DFT-r2SCAN predicts that an In atom (bonded to 6 O; 3.69 Å from the defect) at an O vacancy holding one H (charge -1; as H on metal; the missing O was bonded to 2 In and 1 Ga; nearest metals In at 2.0 Å, Ga at 2.2 Å, In at 2.3 Å, In at 3.4 Å and Ga at 3.6 Å) in a-In–Ga–Zn–O with cation ratio In:Ga:Zn = 3:1:1 (remark: such values missed their lab check, which had only other elements; a learned potential made the glass; metals trap two of the electrons, and in HSE06 such forms are almost never as stable as charge +1) has a ¹¹⁵In quadrupole coupling C_Q (eQV_zz/h) of -244 MHz and a η (EFG) of 0.17. r²SCAN+rVV10 gives ZnO with dual cation substitution by Li (16.7%) and Al (16.7%) in the layered-hexagonal (h-BN-type) phase, layers held planar (stress-free, one quasi-random Zn32Li8Al8O48 cell) an effective coordination number (ECN) of O of 4.2 and a mean bond length of oxygen atoms of 1.970 Å.